Formula  Symmetry  Case  Functional  Remark  Result
Nb₈Cr  I4/mmm  -  DFT (r2SCAN)  -  unit-cell parameter a 9.785 angstrom; unit-cell parameter c 3.252 angstrom; volumetric mass density 8.484 g/cc; average nearest-neighbor distance ⟨d_NN⟩ 2.769 angstrom
C30H12S4  P-1  -  DFT (LDA)  doubtful: it includes the strain energy of another functional's geometry  E_f 0.09 eV per atom
PbSi₈C  R3m  -  vdW-DF3-opt2  -  atomic volume 19.9 Å^3/atom
La₄GeP₂Se  Cmmm  -  DFT (r2SCAN)  -  calculated band gap E_g 0.00 eV
ScMn2B6  Immm  on the lattice of YMn2B6  DFT (PBEsol)  -  optical reflectance for 589 nm light 51.40 %; refractive index at 589 nm 2.754; extinction coefficient at 589 nm 2.928; refractive index at 193 nm 1.625; extinction coefficient at 193 nm 2.121
Y₄Sb₃Se  Pmm2  -  hybrid DFT (HSE06)  -  calculated band gap E_g 0.00 eV
Hf₃Nb₄N₇  C2/m  -  DFT (PBEsol)  -  lowest optical phonon frequency at Γ (imaginary shown as negative) 80.45 cm-1
HfCrRuAl  F-43m  -  DFT (PBEsol)  -  calculated band gap E_g 0.00 eV
MoAg  Pmma  -  EAM (force field)  -  Hill shear modulus 35.71 GPa; E_Hill 98.55 GPa; Hill-averaged Poisson ratio 0.380; longitudinal sound speed in the polycrystalline material 4.352 km/s; polycrystalline transverse sound velocity 1.916 km/s; Θ_D (elastic) 248.5 K
AgCdSbS4  C2  C2 order  MACE-MPA-0 (machine-learned potential)  doubtful: it relaxed to a cell whose proportions differ from the given one's by over 8%  polycrystalline transverse sound velocity 1.238 km/s; Θ_D (elastic) 137.7 K
Mg₄Se₂STe  I-42m  -  PET-OMat-S (machine-learned potential)  -  atomic volume 27.6 Å^3/atom
Cu2MnTiS4  Fmm2  -  HISS  -  calculated band gap E_g 2.48 eV
LiAgCrO₄  I-4  -  DFT (PBEsol)  -  atomic volume 14.3 Å^3/atom
BAl₃N₂P₂  P3m1  -  DFT (r2SCAN)  -  density of states N(E) averaged over approximately E_F ± 0.2 eV 0.125 states/eV per atom
HfZrGa₂  I-4m2  -  DFT (PBEsol)  -  calculated band gap E_g 0.00 eV
LaYBi₂  P4/mmm  -  DFT (LDA)  -  E_f -1.01 eV per atom
AuPd₃  Cmmm  at p = 6 GPa  OFR2  -  density of states N(E) averaged over approximately E_F ± 0.2 eV 1.421 states/eV per atom; average Fermi velocity 2.838 10⁵ m/s
C₈H₆F₄  P-1  -  HSE06+D3(BJ)  -  calculated band gap E_g 4.62 eV
RhPtCu2Al2  Fmm2  -  PET-OMAD-S (machine-learned potential)  -  lowest optical phonon frequency at Γ (imaginary shown as negative) -128.8 cm-1
C₁₆H₄F₆P₂S₂  P-1  -  r²SCAN+D3(BJ)  -  bulk modulus B_0 14 GPa
C6N4  Pm-3m  -  DFT (LDA)  -  energy difference ΔE with respect to the P21/c phase -779.6 meV/atom
Rh₂Pd₂SbAs  P4mm  -  hybrid DFT (HSE06)  doubtful: it includes the strain energy of another functional's geometry  E_f -0.68 eV per atom
NdAuIn3  I4mm  -  DFT (r2SCAN)  -  net spin moment 0.72 μB/atom
Pb4SnSe3Te2  R3m  +1.5% biaxial strain in the (11-20) plane  DFT (r2SCAN)  -  unit-cell parameter c 55.28 angstrom; volumetric mass density 7.517 g/cc; average nearest-neighbor distance ⟨d_NN⟩ 3.008 angstrom